Simulation summary

HfO2 [Pca21], W on Hf's site, charge +1, spin 1/2, about C1 symmetry, nucleus: Hf with 7 O at 2.02 to 2.24 Å, 3.39 Å from the atom with the most spin / DD-PBE0 on HSE06 geometries (remark: hardly checked against measurements for such a metal; the electron may be partly the host's own; the isotropic part lacks core polarization) / A<sub>iso</sub>(¹⁷⁷Hf): 13.3 MHz / dipolar ¹⁷⁷Hf hyperfine coupling constant T (A∥ = a<sub>iso</sub> + 2T): 0.63 MHz